transition-state theory on rev-vdW-DF2//r2SCAN+rVV10 (no better than guessing on published processes) predicts that the initial uptake of MoF6 after the inhibitor 3-hexyne (100 Pa; a full layer wherever it stays) on pristine W(110) compared with an amorphous Si₃N₄ surface carrying 4.3 NH₂ and 4.3 NH groups per nm² (10 Pa precursor partial pressure) (remark: this method missed its lab check on sticking probabilities; first steps on ideal surfaces, not a film's selectivity; one patch of a glass that a learned potential made; the limits are for a further step that takes 1 s or no time; the slab has a lower form; this approach missed its lab check on selectivity; uptake on W(110) is rough) has a lower bound on the orders of magnitude by which uptake is faster on W(110) than on Si₃N₄ at 250 °C of -5.5, a lower bound on the orders of magnitude by which uptake is faster on W(110) than on Si₃N₄ at 400 °C of -6.8, a lower bound on the orders of magnitude by which uptake is faster on W(110) than on Si₃N₄ at 550 °C of -7.6, a log10(uptake rate on W(110) / uptake rate on Si₃N₄) at 250 °C, upper limit of 1.1, a log10(uptake rate on W(110) / uptake rate on Si₃N₄) at 400 °C, upper limit of 1.2 and a log10(uptake rate on W(110) / uptake rate on Si₃N₄) at 550 °C, upper limit of 1.4.